{"compound": "PoPBr", "space_group": "P3m1, trigonal", "method": "RPA@r2SCAN", "ΔE_f [eV per atom]": -0.1}
{"compound": "DyHgPb", "space_group": "F-43m, cubic", "method": "MACE-MPA-0 (machine-learned potential)", "ΔE_f [eV per atom]": -0.2}
{"compound": "CdGa4O7", "space_group": "C2/c", "method": "DFT (r2SCAN)", "ΔE_f [eV per atom]": -2.0}
{"compound": "Hf3NiCo2", "space_group": "P-3m1, trigonal", "method": "DFT (PBEsol)", "ΔE_f [eV per atom]": -0.4}
{"compound": "Hf2ReRh", "space_group": "P4/mmm, tetragonal", "method": "r2SCAN-L", "ΔE_f [eV per atom]": -0.7}
{"compound": "HfZrSe2Te2", "space_group": "P-3m1", "method": "r2SCAN+rVV10", "ΔE_f [eV per atom]": -1.3}
{"compound": "CoAu2Ga2", "space_group": "P3m1, trigonal", "method": "OFR2", "ΔE_f [eV per atom]": 0.0}
{"compound": "Ti3AlC", "space_group": "Pm-3m", "method": "OFR2", "ΔE_f [eV per atom]": -0.7}
{"compound": "MgGa2HfN4", "space_group": "P2/m", "method": "RPA@r2SCAN", "ΔE_f [eV per atom]": -0.8}
{"compound": "CsCdAlP2", "space_group": "C2/m, monoclinic", "method": "DFT-LDA", "remark": "doubtful: it includes the strain energy of another functional's geometry", "ΔE_f [eV per atom]": -0.4}
{"compound": "Mg2PAs3", "space_group": "Cmc2_1, orthorhombic", "method": "PET-MAD-S 1.6 (machine-learned potential)", "ΔE_f [eV per atom]": -0.3}
{"compound": "Gd2Zn2In", "space_group": "P4/mbm, tetragonal", "method": "DFT (r2SCAN)", "ΔE_f [eV per atom]": -0.5}
{"compound": "Ni5TlP", "space_group": "P4/mmm", "method": "DFT-LDA", "ΔE_f [eV per atom]": -0.2}
{"compound": "AsInS2", "space_group": "R3m, rhombohedral", "method": "DFT (PBEsol)", "ΔE_f [eV per atom]": -0.2}
{"compound": "HfTa2VS8", "space_group": "P2/m, monoclinic", "method": "rVV10", "ΔE_f [eV per atom]": -1.2}
{"compound": "Ti2TaMn", "space_group": "I4/mmm, tetragonal", "method": "DFT (r2SCAN)", "remark": "doubtful: it includes the strain energy of another functional's geometry", "ΔE_f [eV per atom]": 0.0}
{"compound": "MoTlF6", "space_group": "Fm-3m, cubic", "method": "WC", "ΔE_f [eV per atom]": -2.4}
{"compound": "Lu5IrIn4", "space_group": "P4/mmm, tetragonal", "method": "PET-OMat-S (machine-learned potential)", "ΔE_f [eV per atom]": -0.5}
{"compound": "RuNi3Co2", "space_group": "P3m1, trigonal", "method": "DFT (r2SCAN)", "remark": "doubtful: it includes the strain energy of another functional's geometry", "ΔE_f [eV per atom]": 0.1}
{"compound": "Co2NiPtAl4", "space_group": "Pmm2", "method": "DFT-LDA", "remark": "doubtful: it includes the strain energy of another functional's geometry", "ΔE_f [eV per atom]": -0.7}
{"compound": "CaTiMnP2", "space_group": "I-4m2", "method": "MS-PBEl", "remark": "doubtful: it includes the strain energy of another functional's geometry", "ΔE_f [eV per atom]": -0.9}
{"compound": "Mg2HgZn2Te5", "space_group": "I-4m2", "method": "DFT (r2SCAN)", "ΔE_f [eV per atom]": -0.7}
{"compound": "Ag3TlGa2S6", "space_group": "I-4", "method": "r2SCAN+SOC", "remark": "doubtful: it includes the strain energy of another functional's geometry", "ΔE_f [eV per atom]": -0.5}
{"compound": "Pu2Fe", "space_group": "P-62m, hexagonal", "method": "PET-OMat-S (machine-learned potential)", "ΔE_f [eV per atom]": 0.0}